Calculated properties

According to r²SCAN+rVV10, an α-In$_{2}$Se$_{3}$ bilayer with inward-facing fourfold-coordinated sides along the AcBbA BcCaB → AcBbA CaAbC sliding path (sites lettered from the bottom, anions in capitals) (remark: not checked against measurements; a layer's own planes slip at some shifts, so it may keep its form only by symmetry; a change to the β form may be easier than sliding) has a sliding barrier of 19.93 meV per unit cell and a sliding barrier per area of 1.419 meV/Å².